First-principles data

| Formula | Symmetry | Method | States at the Fermi level [per eV per atom] |
|---|---|---|---|
| Ca2Co3Rh2B4 | Fmmm | r2SCAN | 0.40 |